DFT results

r2SCAN+D3(BJ) predicts that Mg2CdZnSe2S2 (space group C2) has an enthalpy of formation of -1.21 eV per atom. optB86b-vdW predicts that tetragonal HgSnBi₂ (space group No. 122) (remark: doubtful: it includes the strain energy of another functional's geometry) has an enthalpy of formation of 0.17 eV per atom. rSCAN predicts that Mg2PtCu (space group Fm-3m) (remark: doubtful: it includes the strain energy of another functional's geometry) has an enthalpy of formation of -0.53 eV per atom. rVV10 predicts that monoclinic Hf₃TaS₆Te₂ (space group No. 12) has an enthalpy of formation of -1.29 eV per atom. rSCAN predicts that rhombohedral CsZn₂BO₃Cl₂ (space group No. 155) (remark: doubtful: it includes the strain energy of another functional's geometry) has an enthalpy of formation of -2.06 eV per atom. MACE-MPA-0 (machine-learned potential) gives tetragonal Zn₄SSeTe₂ (space group No. 121) an enthalpy of formation of -0.59 eV per atom. rev-vdW-DF2 gives tetragonal MgTl₂SnS₄ (space group No. 121) an enthalpy of formation of -0.75 eV per atom. r2SCAN+D4 predicts that NaO2Cl (space group Cmcm) has an enthalpy of formation of -0.72 eV per atom. As measured, NaO2Cl (C2/c) has a formation enthalpy of -307.02 kJ/mol (298 K).